Formula  System  Functional  Remark  log₁₀ of the second-order rate constant (cm³ molecule⁻¹ s⁻¹) in the infinite-pressure limit at 100 °C  log₁₀ of the second-order rate constant (cm³ molecule⁻¹ s⁻¹) in the infinite-pressure limit at 200 °C  log₁₀ of the second-order rate constant (cm³ molecule⁻¹ s⁻¹) in the infinite-pressure limit at 300 °C  log₁₀ of the second-order rate constant (cm³ molecule⁻¹ s⁻¹) in the infinite-pressure limit at 400 °C
gas-phase protolysis WHCp2Cl + HCl → WCp2Cl2 + H2  -  transition-state theory with Eckart tunneling on PW6B95-D3(BJ)//ωB97X-D3(BJ)  the same calculation in ωB97M-V missed its lab check on rates  -31.1  -27.2  -24.6  -22.8
gas-phase [Co(tmeda)Cl2] + NH2 ⟶ [Co(CH3N(CH3)CH2CHN(CH3)CH3)Cl2] + NH3  tmeda: tetramethylethylenediamine  transition-state theory with Eckart tunneling on PW6B95-D3(BJ)//ωB97X-D3(BJ)  not checked against measurements; spin-contaminated  -11.8  -12.2  -12.4  -12.6
gas-phase reaction HF + SiCl(OSiH3)3 → HCl + SiF(OSiH3)3  second reactant: a molecular model of a chloride; surface modeled: silica  transition-state theory with Eckart tunneling on ωB97M-V//ωB97X-D3(BJ)  not checked against measurements  -29.4  -26.1  -23.9  -22.3
gas-phase ligand exchange Ru(acac)2(CO)2 + BH3 → RuH(acac)(CO)2 + BH2OC(CH3)(CHC(CH3)(O))  acac: acetylacetonate  transition-state theory with Eckart tunneling on PW6B95-D3(BJ)//ωB97X-D3(BJ) (ωB97X-V for some structures)  not checked against measurements; overstated, as the saddle lies below the reactants  -10.5  -11.1  -11.5  -11.8
gas-phase reaction MoO2Cl2 + CH3CH2OH → MoO2(CH3CH2O)Cl + HCl  -  transition-state theory with Eckart tunneling on ωB97M-V//ωB97X-D3(BJ)  this method missed its lab check on rates  -18.3  -17.6  -17.1  -16.8
gas-phase protolysis YCp3 + HCOOH → Y(HCOO)Cp2 + CpH  -  transition-state theory with Eckart tunneling on PBE0-D3(BJ)//ωB97X-D3(BJ)  the same calculation in ωB97M-V missed its lab check on rates; overstated, as the saddle lies below the reactants  -10.5  -11.3  -11.8  -12.1
the gas-phase ligand exchange WO2Cl2 + SiH(CH3)3 → WH(O)2Cl + SiCl(CH3)3  -  transition-state theory with Eckart tunneling on r2SCAN-D4//ωB97X-D3(BJ)  not checked against measurements  -25.6  -23.3  -21.9  -20.8
the gas-phase abstraction Co(Me-amd)2 + CH3 → Co(CH3NC(CH2)NCH3)(Me-amd) + CH4  Me-amd: N,N'-dimethylacetamidinate  transition-state theory with Eckart tunneling on r2SCAN-D4//ωB97X-D3(BJ)  not checked against measurements  -16.2  -15.6  -15.1  -14.8
gas-phase abstraction Hf(N(CH3)2)3Cp + CH3 → Hf(CH3NCH2)(N(CH3)2)2Cp + CH4  -  transition-state theory with Eckart tunneling on PW6B95-D3(BJ)//ωB97X-D3(BJ)  not checked against measurements  -15.7  -15.3  -15.0  -14.7
gas-phase formation of Pt(CH3)Cl(CO)2 and In(CH3)2Cl from PtCl2(CO)2 and In(CH3)3 via ligand exchange  -  transition-state theory with Eckart tunneling on PBE0-D3(BJ)//ωB97X-D3(BJ)  not checked against measurements  -19.8  -19.0  -18.4  -18.0
the gas-phase ligand exchange Pt(acac)2 + Al(CH3)2Cl → Pt(acac)Cl + Al(acac)(CH3)2  acac: acetylacetonate  transition-state theory with Eckart tunneling on PBE0-D3(BJ)//ωB97X-D3(BJ)  not checked against measurements; overstated, as the saddle lies below the reactants; the pair may be trapped as a complex  -14.9  -15.1  -15.1  -15.1
the gas-phase insertion SiH(CH3)3 + SiF2 → CH3SiH(CH3)SiF2CH3  -  transition-state theory with Eckart tunneling on PW6B95-D3(BJ)//ωB97X-D3(BJ)  the same calculation in ωB97M-V missed its lab check on rates; may be far slower at low pressure  -31.7  -28.1  -25.8  -24.1
the gas-phase oxidative addition Rh(C2H4)2(acac) + HI → RhH(C2H4)2(acac)I  acac: acetylacetonate  transition-state theory with Eckart tunneling on r2SCAN-D4//ωB97X-D3(BJ)  the same calculation in ωB97M-V missed its lab check on rates; part of the path wasn't followed, so the barrier may be higher; may be far slower at low pressure  -12.2  -12.5  -12.7  -12.8
gas-phase reaction Ga(CH3)2Cl + HCl → Ga(CH3)Cl2 + CH4  -  transition-state theory with Eckart tunneling on CCSD(T)//ωB97X-D3(BJ)  the same calculation in ωB97M-V missed its lab check on rates; its basis overbinds saddles with such heavy atoms, so the barrier is probably too low  -19.4  -18.1  -17.2  -16.5
gas-phase protolysis Rh(MeCp)(chd) + HI → Rh(chd)I + MeCpH  MeCpH: 1-methylcyclopentadiene, chd: 1,3-cyclohexadiene  transition-state theory with Eckart tunneling on r2SCAN-D4//ωB97X-D3(BJ)  the same calculation in ωB97M-V missed its lab check on rates  -18.1  -17.2  -16.6  -16.1